{"compound": "O1 Zn1", "system": "Rh_Zn, neutral, 3 unpaired electrons, 1e20 defects/cm³", "method": "PBEsol (partly with r²SCAN force constants) + T-matrix and Boltzmann transport", "remark": "the same calculation in r2SCAN missed its lab check; leaves out scattering by the defect's spin or reorientation; the longest shear waves are probably too slow", "mode-averaged phonon-defect scattering rate at 0.5 THz with only the interatomic force constants (IFCs) perturbed [ns⁻¹]": 0.13, "mode-averaged phonon-defect scattering rate at 1 THz with only the interatomic force constants (IFCs) perturbed [ns⁻¹]": 3.6}